Calculated properties

Formula & Space group & System & Theory & Remark & Result \\
\hline
Ac1 Na2 S4 Y1 & P2/m & at 3 GPa & r²SCAN & - & calculated E$_{g}$ (direct) 2.755 eV \\
Ga2 Mn4 Ta1 V1 & I4/mmm & - & MACE-MPA-0 (machine-learned potential) & without LO-TO splitting & highest optical phonon frequency at Γ 269 1/cm \\
Ge1 Nb4 Ni4 Si3 & I4mm & - & MACE-MPA-0 (machine-learned potential) & - & compression modulus 201 GPa \\
Au1 Ga1 Se2 & R-3m & - & GGA-PBEsol & - & calculated band gap 0.00 eV \\
Al1 Zr2 & I4/mcm & - & HSE & - & volume 21.0 Å³/atom \\
Sc2PtO2 & I4/mmm & - & r²SCAN & - & calculated band gap 0.00 eV \\
In2 N6 Sc3 Y1 & P3m1 & - & GGA-PBEsol & doubtful & average ε$_{∞}$ 10.71; long-wavelength refractive index n$_{∞}$ averaged over polarisation directions 3.273 \\
Ag1 Cu4 Sn1 & F-43m & - & r²SCAN & - & length of lattice vector a 6.978 Å; ρ 9.396 g/cm^3; average nearest-neighbor distance 2.605 Å \\